Calculated properties

crystal & space group & theory & calculated density [g/cm3] & energy relative to the most stable decomposition products [meV per atom] & cohesive energy [eV atom⁻¹] & density of states at the Fermi level [per eV per atom] \\
\hline
intermetallic Th$_4$RhPd & I422 & DFT-r2SCAN & 12.04 & 48 & 6.10 & 1.01 \\